Compound, Space group, System, Method, Result, experiment
Lu2Ge2O7, C2/m, on the lattice of Sc2Ge2O7, PBEsol, calculated min. direct gap 4.072 eV, -
half-Heusler VRuSb, -, -, GW (G₀W₀@PBEsol), calculated min. direct gap 1.483 eV, -
BeS, P-3m1, -3% biaxial strain in the (0001) plane, DD-PBE0, calculated min. direct gap 6.566 eV, -
AuPO4, I-4, -, HSE06, calculated min. direct gap 3.684 eV, -
SrMg2TeO6, R-3, at a pressure of 2.5 GPa, r2SCAN+D4, calculated min. direct gap 4.484 eV, -
LiTiRhGe, F-43m, -, revPBE0, calculated min. direct gap 2.973 eV, -
Cd4MgBeSe5Te, Cm, -, DD-r2SCANH+SOC, calculated min. direct gap 2.124 eV, -
AgZn2AlO4, I-42m, -, HSE06, calculated min. direct gap 2.414 eV, -
GaBP2, P-4m2, -, HSE06, calculated min. direct gap 1.484 eV, -
Ge3Se4O2, P1, -, AM05, calculated min. direct gap 1.527 eV, -
LiKO, R3m, -, PBEsol, calculated min. direct gap 1.971 eV, -
ordered Na0.5Li0.5CsS, C2/m, -, PBEsol+D3(BJ), calculated min. direct gap 2.020 eV, -
2H-SiC, P63mc, +1.6% biaxial strain in the (11-20) plane, HSE06, calculated min. direct gap 5.130 eV, "unstrained SiC (cubic, F-43m): smallest direct gap 6.0 eV (300 K)"
BaCa2O3, Immm, -, HSE06, calculated min. direct gap 3.931 eV, -
Al3P2As, Imm2, "biaxially strained by +1.6% in the (001) plane, cell otherwise fixed", HSE06, calculated min. direct gap 2.361 eV, -
SrAg2S2, P-3m1, -, PBE0+SOC, calculated min. direct gap 2.582 eV, -
Cu2GaAlO4, Pnnm, -, PBE0, calculated min. direct gap 3.860 eV, -
TaAsO5, P4/nmm, -2.4% [110] uniaxial strain, HSE06, calculated min. direct gap 6.189 eV; energy difference ΔE with respect to the unstrained lattice 3.772 meV/atom; tension-positive uniaxial stress -3.883 GPa, -
GeBi2Se4, R3m, -, HSE06, calculated min. direct gap 0.495 eV; harmonic mean of the directional hole effective masses 0.365 m_0, -
inverse spinel Mg2SnO4, Imma, -, AM05, calculated min. direct gap 2.827 eV, -
Ca3BPO3, P63/mmc, -, HSE06, calculated min. direct gap 3.303 eV, -
half-Heusler TiIrAs, F-43m, (001) plane strained biaxially by +1%, PBE0, calculated min. direct gap 2.112 eV, -
Cd2MgHg2ZnS6, Cm, -, DD-RSH-CAM, calculated min. direct gap 2.315 eV, -
layered perovskite K2ZnF4, -, -, LDA, calculated min. direct gap 5.539 eV, -